Computed values

Task: estimate the DFT-r2SCAN result for hexagonal Ti4PN2S [P-6m2].
Answer: 450 nm reflectance 53 %, 550 nm reflectance 52 %, 633 nm reflectance 57 % and 650 nm reflectance 58 %

Task: estimate the DFT-r2SCAN result for tetragonal CrFe8 [I4/mmm].
Answer: 450 nm reflectance 56 %, 550 nm reflectance 58 %, 633 nm reflectance 58 % and 650 nm reflectance 58 %

Task: estimate the DFT-r2SCAN result for rhombohedral SrMg2Au4Al [R-3m].
Answer: 450 nm reflectance 72 %, 550 nm reflectance 64 %, 633 nm reflectance 63 % and 650 nm reflectance 63 %

Task: estimate the DFT-r2SCAN result for tetragonal Sc2PdAg [P4/mmm].
Answer: 450 nm reflectance 26 %, 550 nm reflectance 35 %, 633 nm reflectance 53 % and 650 nm reflectance 55 %

Q: What does DFT-r2SCAN give for orthorhombic LaNi6Cu6 [Immm]?
A: The 450 nm reflectance is 52 %, the 550 nm reflectance is 56 %, the 633 nm reflectance is 57 % and the 650 nm reflectance is 58 %.

Q: What does DFT-r2SCAN give for orthorhombic La3Pd3Pt [Imm2]?
A: The 450 nm reflectance is 48 %, the 550 nm reflectance is 48 %, the 633 nm reflectance is 47 % and the 650 nm reflectance is 46 %.

Task: estimate the DFT-r2SCAN result for tetragonal BaAg2Ga2 [I4/mmm].
Answer: 450 nm reflectance 56 %, 550 nm reflectance 58 %, 633 nm reflectance 65 % and 650 nm reflectance 66 %

Task: estimate the DFT-r2SCAN result for PdPtAg2 [R3m].
Answer: 450 nm reflectance 52 %, 550 nm reflectance 57 %, 633 nm reflectance 62 % and 650 nm reflectance 63 %

Q: What does DFT-r2SCAN give for tetragonal MgHfSb [P4/nmm]?
A: The 450 nm reflectance is 49 %, the 550 nm reflectance is 46 %, the 633 nm reflectance is 45 % and the 650 nm reflectance is 45 %.

Task: estimate the DFT-r2SCAN result for SrZn2In3 [C2/m].
Answer: 450 nm reflectance 66 %, 550 nm reflectance 68 %, 633 nm reflectance 67 % and 650 nm reflectance 67 %

Q: What does DFT-r2SCAN give for monoclinic Ca4MgAu [C2/c]?
A: The 450 nm reflectance is 66 %, the 550 nm reflectance is 74 %, the 633 nm reflectance is 76 % and the 650 nm reflectance is 76 %.

Task: estimate the DFT-r2SCAN result for Ca2PtZn3 [P63/mmc].
Answer: 450 nm reflectance 56 %, 550 nm reflectance 59 %, 633 nm reflectance 59 % and 650 nm reflectance 59 %